Crystal; Symmetry; System; Method; Volume [Å³/atom]
rhombohedral CsNa2Bi; No. 166; -; PET-MAD-S 1.6 (machine-learned potential); 39.4
MgCu2GeSe4; I-42m; -1.5% uniaxial strain along [001]; DFT (PBEsol); 22.2
monoclinic In2Al3GaAs4P2; No. 8; pressure: 3 GPa; hybrid DFT (HSE06); 22.9
orthorhombic Ta2Al3Sn; No. 69; -; DFT (PBEsol); 21.4